First-principles data

crystal & symmetry & system & theory & remark & result \\
\hline
MnGeCl$_{4}$ & C2/m, no. 12 & neutral interstitial H atom (H$_{i}$), 36-atom cell, chemical potentials of the pure elements & MS-PBEl & doubtful: it includes the strain energy of another functional's geometry & formation energy 2.1 eV \\
Ga$_{2}$AgAu$_{5}$ & I4/mcm, no. 140 & neutral Ga monovacancy (V$_{Ga}$), 32 atoms per supercell & r2SCAN+SOC & - & density of states within about 0.4 eV of the Fermi level 0.259 states/eV per atom \\
Co$_{3}$Fe$_{5}$B$_{8}$ & Cm, no. 8 & Pt substitutional on Co (Pt$_{Co}$) (site 1 of 2), 1-in-6 replacement & HSE06 & - & density of states within about 0.4 eV of the Fermi level 0.248 states/eV per atom; spin polarisation near the Fermi level -24.56 %; net spin moment of the cell 29.38 μB; largest spin moment on one atom 2.887 μB \\
Zr5Sb3 & P63/mcm & neutral Zr vacancy (8-fold site), 32-atom cell, Zr-rich & HSE06 & doubtful: it includes the strain energy of another functional's geometry & formation energy 1.3 eV \\
Ag$_{12}$SiGeS$_{2}$O$_{16}$ & I$\bar{4}$m2, no. 119 & - & HSE06 & doubtful: it includes the strain energy of another functional's geometry & energy of mixing from Ag6SiSO8 and Ag6GeSO8 in the I41/amd structure -0.067 meV/atom \\
BaSr2InO & P4/mmm & - & EV93 & - & density of states within about 0.4 eV of the Fermi level 0.664 states/eV per atom \\
SrGaN & P4/nmm & (100) surface, 9.4 Å film & WC & - & calculated band gap 0.0 eV \\
Cu2HgSnTe4 & I-42m & Ru substituting for Sn, 1 in 4 & r2SCAN+rVV10 & - & substitution energy 1.4 eV \\
Co2PtNi2 & I4/mmm & (110) surface, 5.5 Å film & r²SCAN & - & surface energy 2.3 J/m2 \\
SrNiF6 & R-3m & - & HSE06 & - & formation energy -2.6 eV/atom \\
Zn$_{2}$NiSc$_{3}$ & P4/mmm, no. 123 & - & MACE-MPA-0 (machine-learned potential) & - & formation energy -0.4 eV/atom \\
(100) InPt$_{3}$ surface & I4/mmm, no. 139 & 6.1 Å thick & PBEsol & - & work function 5.1 eV \\
chalcopyrite copper indium diselenide & - & Hf substitutional on In (Hf$_{In}$), 1-in-8 replacement & HSE06 & doubtful: it includes the strain energy of another functional's geometry & substitution energy -0.1 eV \\
YLaP$_{2}$ & R$\bar{3}$m, no. 166 & Se substitutional on P (Se$_{P}$), 7.14% Se-doped & r²SCAN & - & density of states within about 0.4 eV of the Fermi level 0.123 states/eV per atom \\
MgLaCuZn & F-43m & - & PBEsol & - & formation energy -0.2 eV/atom \\
Sn$_{5}$ZnMg$_{2}$O$_{8}$ & Pmm2, no. 25 & In substitutional on Mg (In$_{Mg}$) (site 2 of 2), 1-in-4 replacement & rVV10 & - & substitution energy 2.8 eV \\
Ga$_{2}$CuS$_{3}$I & P1, no. 1 & - & PBEsol & doubtful: it relaxed to a cell whose proportions differ from the given one's by over 8% & hole mass (harmonic mean over directions) 0.897 m_e \\
BiScS$_{2}$ & C2/c, no. 15 & - & PBEsol & - & lattice constant a 16.84 Å; lattice constant b 3.636 Å; lattice constant c 6.294 Å; density 5.525 g/cm³; mean distance to the nearest neighbour 2.588 Å; β of the conventional cell 97.12 ° \\
Pd$_{4}$ZrMg$_{3}$ & P4/mmm, no. 123 & neutral Mg monovacancy (V$_{Mg}$) (8-fold site), 32-atom cell, chemical potentials of the pure elements & r²SCAN & - & formation energy 2.3 eV \\
NbRuO$_{4}$ & I4$_{1}$md, no. 109 & - & SevenNet-l3i5 (machine-learned potential) & - & formation energy -1.8 eV/atom \\
Ag$_{10}$ScMg & Imm2, no. 44 & - & TM & doubtful: it includes the strain energy of another functional's geometry & energy of mixing from ScAg5 and MgAg5 in the P-62m structure 8.642 meV/atom \\
Cd2SnO4 & Pbam & As substituting for Cd, 1 in 8 & r²SCAN & - & lattice constant a 5.737 Å; lattice constant b 9.827 Å; lattice constant c 3.226 Å; mean distance from the doped site to its 6 nearest neighbours 2.363 Å; change in volume per atom 2.355 % \\
Bi$_{2}$ScSbSe$_{6}$ & Cm, no. 8 & - & HSE06+D3 & - & calculated band gap 1.3 eV \\
CaRh3Sn2 & P6mm & - & r²SCAN & - & density of states within about 0.4 eV of the Fermi level 0.482 states/eV per atom \\